Simulation summary

Q: What does LDA give for Zr4GeC2As(11-20) surface (P-6m2) (6.7 Å film)?
A: The mean density of states in a window of roughly ±0.2 eV centred on EF is 0.542 states/eV per atom.